DFT results

DFT-r2SCAN gives substitutional tungsten on the boron site (WB) in cubic BAs (charge state -1, W relaxed off-center, resembling an interstitial–vacancy pair) (remark: rough, as its electronic state depends on the k-points) a d(W–B) for the nearest B atom among the neighbours of W and of its original site of 2.13 Å, a W–B stretching force constant for the nearest B among the neighbors of W and of its initial site of 9.6 eV/Å², a distance r(W–B) for the 2nd to 3rd nearest of the B atoms adjacent to W or to its site before relaxation of 2.19 Å, a k_stretch(W–B) for the 2nd–3rd nearest B neighbouring W or its starting site of 6.6 eV/Å², a d(W–As) for the nearest As atom among the neighbours of W and of its original site of 2.43 Å and a W–As stretching force constant for the nearest As among the neighbors of W and of its initial site of 9.3 eV/Å².